Simulation summary

1. Ca2Os2SiGeC (#8): PBEsol longitudinal speed of sound in a polycrystal 4.849 km/s, transverse speed of sound in a polycrystal 2.772 km/s, elastic Debye temperature 353.9 K
2. La2GaSi2 (#71): PBEsol longitudinal speed of sound in a polycrystal 4.613 km/s, transverse speed of sound in a polycrystal 2.631 km/s, elastic Debye temperature 307.7 K
3. HfAuSn (#216): PET-OMat-S (machine-learned potential) longitudinal speed of sound in a polycrystal 3.105 km/s, transverse speed of sound in a polycrystal 0.870 km/s, elastic Debye temperature 103.9 K
4. B1 scandium nitride: PET-OMAD-S (machine-learned potential) longitudinal speed of sound in a polycrystal 9.687 km/s, transverse speed of sound in a polycrystal 6.107 km/s, elastic Debye temperature 896.1 K; vs experimental value: Debye temperature 721 K
5. RuRhP (#216): SevenNet-l3i5 (machine-learned potential) longitudinal speed of sound in a polycrystal 6.072 km/s, transverse speed of sound in a polycrystal 2.499 km/s, elastic Debye temperature 344.3 K
6. HfZr2Ti3Al6 (#12): PBEsol longitudinal speed of sound in a polycrystal 6.129 km/s, transverse speed of sound in a polycrystal 3.462 km/s, elastic Debye temperature 443.9 K
7. LiZrRuAs (#216): PET-OMAD-S (machine-learned potential) longitudinal speed of sound in a polycrystal 5.293 km/s, transverse speed of sound in a polycrystal 2.649 km/s, elastic Debye temperature 361.0 K
8. half-Heusler VCoSn: PET-OMAD-S (machine-learned potential) longitudinal speed of sound in a polycrystal 5.367 km/s, transverse speed of sound in a polycrystal 2.606 km/s, elastic Debye temperature 348.2 K
9. Ca3MgCuAg (#139): HSE06 longitudinal speed of sound in a polycrystal 3.870 km/s, transverse speed of sound in a polycrystal 2.055 km/s, elastic Debye temperature 227.0 K
10. HfTiTa8Mo2 (P-1): PBEsol longitudinal speed of sound in a polycrystal 4.287 km/s, transverse speed of sound in a polycrystal 1.998 km/s, elastic Debye temperature 258.6 K
11. Ti8ZnPt3 (C2/m): PBEsol longitudinal speed of sound in a polycrystal 5.316 km/s, transverse speed of sound in a polycrystal 2.813 km/s, elastic Debye temperature 375.3 K
12. TaNbWCu3 (#6): PBEsol longitudinal speed of sound in a polycrystal 4.819 km/s, transverse speed of sound in a polycrystal 2.254 km/s, elastic Debye temperature 312.2 K